Calculated properties

Within PBE+D3(BJ), BiSb$_3$Se$_6$ (R3m, no. 160) (remark: doubtful: the k-points may have missed a band edge, or a crossing of bands) is found to have a calculated electronic gap between occupied and empty levels of 0.163 eV. Within PBEsol+D3(BJ), MgCd$_2$Hg$_3$Te$_6$ (P3m1, no. 156) is found to have a calculated electronic gap between occupied and empty levels of 0.000 eV. $\mathrm{Si_{P}}$ (next to 1 Ga and 3 In) in In$_3$Ga$_3$P$_2$As$_4$ (Pm, no. 6) (1 in 4) was studied in PBEsol, where its calculated electronic gap between occupied and empty levels equals 0.000 eV. Within HSE06, Pb substituting for Na in Cs2Na2PBr (P4mm) (25% Pb) is found to have a calculated electronic gap between occupied and empty levels of 0.692 eV, a total magnetic moment per cell of 1 μ_B and a largest single-site spin moment (m$_{max}$) of 0.126 μ_B. $\mathrm{S_{P}}$ (next to 3 Al and 1 P) in ordered Ga$_{0.5}$Al$_{0.5}$P (R3m, no. 160) (1 in 14) was studied in PBE+D3, where its calculated electronic gap between occupied and empty levels equals 0.000 eV. Within HSE06, Sn substituting for Ge in hexagonal-diamond Ge (P63/mmc) (1 in 36) (remark: doubtful: the step to a band edge, which was taken from another method's bands, may not hold here) is found to have a calculated electronic gap between occupied and empty levels of 0.000 eV. Neutral $\mathrm{Sn_{i}}$ in wurtzite tin carbide (36-atom cell) was studied in optB88-vdW, where its calculated electronic gap between occupied and empty levels equals 0.000 eV. $\mathrm{Si_{P}}$ (site 3 of 6) in ordered Ta$_{0.5}$Nb$_{0.5}$P (Imm2, no. 44) (8.33% Si) was studied in PBE, where its calculated electronic gap between occupied and empty levels equals 0.000 eV. Within PBEsol+D3(BJ), $\mathrm{Si_{As}}$ in ordered InAs$_{0.5}$P$_{0.5}$ (P$\bar{4}$m2, no. 115) (1 in 8) is found to have a calculated electronic gap between occupied and empty levels of 0.000 eV. $\mathrm{C_{N}}$ (next to 1 Al and 5 Sc) in Sc$_6$InAlN$_8$ (Pmmm, no. 47) (12.5% C) was studied in r2SCAN, where its calculated electronic gap between occupied and empty levels equals 0.000 eV. Within HSE06, neutral $\mathrm{Te_{i}}$ in sylvanite AuAgTe$_4$ (24-atom cell) is found to have a calculated electronic gap between occupied and empty levels of 0.000 eV. Within LDA, Cd4Zn4SbSe5Te2 (Pmm2) (far pair) is found to have a calculated electronic gap between occupied and empty levels of 0.000 eV. $\mathrm{As_{Si}}$ in ordered Ge$_{0.8}$Si$_{0.2}$ (C2/m, no. 12) (25% As) was studied in GFN1-xTB (tight binding), where its calculated electronic gap between occupied and empty levels equals 0.000 eV. Within r2SCAN, $\mathrm{Sn_{Cd}}$ (site 2 of 3) in ordered Cd$_{0.5}$Zn$_{0.5}$O (P3m1, no. 156) (16.7% Sn) is found to have a calculated electronic gap between occupied and empty levels of 0.000 eV. Within PBE+D3(BJ), $\mathrm{Ge_{Ga}}$ in AgGaNBr (R3m, no. 160) (1 in 7) is found to have a calculated electronic gap between occupied and empty levels of 0.000 eV. Ru substituting for Ga (site 2 of 4) in In3Ga4AlP8 (Pm) (1 in 8) was studied in PBEsol (remark: doubtful: the moment doesn't fit the electron count, so bands are partly filled on this k-mesh), where its calculated electronic gap between occupied and empty levels equals 0.000 eV.